First-principles data

trigonal Ge1 S4 Sb4 (P-3m1) was studied in r²SCAN+rVV10, where its modulus of elasticity in shear equals 18 GPa and its Young modulus equals 45 GPa.